DFT results

We ran PBEsol on NbCo$_{4}$Al (F-43m, #216) and found that its formation energy per atom is -0.27 eV atom⁻¹.
When La$_{2}$AsTe (P4/mmm, #123) is calculated with SCAN (remark: doubtful: it includes the strain energy of another functional's geometry), the formation energy per atom is -1.76 eV atom⁻¹.
When Ti$_{4}$BN$_{3}$ (Pm-3m, #221) is calculated with LDA, the formation energy per atom is -1.76 eV atom⁻¹.
We ran r²SCAN+rVV10 on Sc$_{2}$AuO$_{2}$ (I4/mmm, #139) and found that its formation energy per atom is -2.80 eV atom⁻¹.